Simulation summary

With r²SCAN+rVV10, we obtain for the reaction P-O + CH3OH → P-OCH3 + H-O of one molecule with one P-O bond in phosphosilicate glass with one P to eight Si (modelled as Si32P4O74) (at one 1.58 Å bond picked for a low transition state, with the attacked P bonded to 4 O, and the leaving O to 1 P and 1 Si at an angle of 137° to the bond, before the molecule comes) (remark: the glass is a bond-switching model) a net Bader charge of the phosphorus atom under attack of 3.76 e and a Bader charge on the leaving O atom of -1.59 e.